DFT results

- Cu5As (space group Cmmm, #65): r²SCAN net magnetic moment 0.00 μB/atom
- Nb2LuB4 (space group Immm, #71): r²SCAN net magnetic moment 0.00 μB/atom
- SrCa2Y6O12 (space group P-6): r²SCAN net magnetic moment 0.00 μB/atom
- Bi4SrS7 (space group Cm, #8): r²SCAN+rVV10 net magnetic moment 0.00 μB/atom
- NbNiLiO4 (space group P4_322, #95): r²SCAN+U (remark: the magnetic order is undecided) net magnetic moment 0.29 μB/atom
- Cr2BaO6 (space group Cmcm, #63): r²SCAN+U (remark: the magnetic order is undecided) net magnetic moment 0.00 μB/atom
- Hf2CO (space group R-3m): r²SCAN net magnetic moment 0.00 μB/atom
- SrAlGeF (space group P4/nmm): r²SCAN net magnetic moment 0.00 μB/atom
- Mn7Cu5O16 (space group C2/m, #12): r²SCAN+U net magnetic moment 0.79 μB/atom
- Cd3Rb2O4 (space group Cm, #8): r²SCAN net magnetic moment 0.00 μB/atom
- Y2Ge (space group Cmcm): r²SCAN+rVV10 net magnetic moment 0.00 μB/atom
- alpha-SrGeO3: HSE net magnetic moment 0.00 μB/atom
- RuRb2O4 (space group Pnma, #62): r²SCAN net magnetic moment 0.00 μB/atom
- MoGe2 (space group Pnma, #62): r²SCAN+rVV10 net magnetic moment 0.00 μB/atom
- GaCo4Fe2Si (space group P4/mmm, #123): r²SCAN net magnetic moment 1.38 μB/atom
- Ga3CoYGe (space group Cmcm, #63): r²SCAN net magnetic moment 0.00 μB/atom